{"compound": "clean NiSi(010) (Pnma setting, b the shortest axis)", "system": "C atom (bonded to 3 H and N; one of 4 alike) of intact adsorbed Hf(NEtMe)4, at a coverage of 0.44/nm²", "method": "r2SCAN ΔSCF on r2SCAN+rVV10 geometries", "remark": "not checked against measurements; the thin slab distorts; the surface is metastable, as it has a lower form; a charge-transfer final state, so the main line may lie higher", "core-level C 1s binding-energy shift (relative to C bonded to 3 H and N in gaseous Hf(NEtMe)4, a mean over 4 such atoms, after adding the adsorbate-free surface's work function) [eV]": 0.29, "final-state (screening) part of the C 1s shift (relative to C bonded to 3 H and N in gaseous Hf(NEtMe)4, a mean over 4 such atoms, after adding the adsorbate-free surface's work function) [eV]": -1.43}
{"compound": "gaseous Te(NEt2)(OH)", "system": "name: (diethylamido)(hydroxo)tellurium", "method": "ωB97M-V//ωB97X-D3(BJ)", "remark": "the ion is at best metastable", "E(cation//cation) − E(cation//neutral) [eV]": -0.67}
{"compound": "gaseous Mo(vtms)(CO)5", "system": "name: pentacarbonyl(vinyltrimethylsilane)molybdenum", "method": "ωB97X-D3(BJ)", "shortest Mo–C bond length (central atom to ligand) [angstrom]": 2.003, "longest Mo(center)–C(ligand) distance [angstrom]": 2.430, "smallest angle subtended at molybdenum by two bonded carbon atoms [deg]": 86, "widest C–Mo–C angle [deg]": 178, "smallest C-Mo-vtms angle [degrees]": 87, "largest C-Mo-vtms angle [degrees]": 177}
{"compound": "ordered Hf0.5Zr0.5O2", "space_group": "Pc", "system": "(Ta_Hf + Sr_Hf) complex, polar orthorhombic phase, Hf and Zr in alternate (001) planes, charge -2, spin 1/2, about C1 symmetry, nucleus: Hf with 7 O at 2.03 to 2.26 Å, 3.75 Å from the atom with the most spin", "method": "HSE06", "remark": "hardly checked against measurements for such a metal; the isotropic part lacks core polarization", "¹⁷⁷Hf isotropic hyperfine parameter a_iso [MHz]": 2.57, "dipolar ¹⁷⁷Hf hyperfine coupling constant T (A∥ = a_iso + 2T) [MHz]": 0.38}